Calculated properties

When one Cl2 molecule in SiO₂ (amorphous, low density) (solute at rest in its lowest-energy site in one amorphous cell, centred 3.52 Å from the nearest atom of the solute-free host, minimum solute–host separation r(Cl–O) = 2.91 Å) is calculated with r²SCAN+rVV10 (remark: the glass is a bond-switching model), the harmonic wavenumber of the guest with the glass held still (highest mode) is 530 cm-1, the harmonic wavenumber of the guest with the glass held still (2nd highest mode) is 90 cm-1, the harmonic wavenumber of the guest with the glass held still (3rd highest mode) is 80 cm-1, the harmonic wavenumber of the guest with the glass held still (4th highest mode) is 60 cm-1, the harmonic wavenumber of the guest with the glass held still (5th highest mode) is 40 cm-1 and the harmonic wavenumber of the guest with the glass held still (6th highest mode) is 30 cm-1.